Calculated properties

compound, space group, functional, mixing energy relative to Cs₂Sr₂PAs and Cs₂Sr₂PBi in the P4mm structure [meV atom⁻¹]
Cs₄Sr₄P₂BiAs, I4mm, DFT (LDA), 3.287